{"compound": "C22H28CuN2O10", "space_group": "P-1, #2", "method": "r2SCAN+rVV10", "Bader partial charge averaged over N sites [e]": -1.31, "Bader partial charge averaged over H sites [e]": 0.06, "Bader partial charge averaged over Cu sites [e]": 1.30, "Bader partial charge averaged over C sites [e]": 0.53, "Bader partial charge averaged over O sites [e]": -1.20}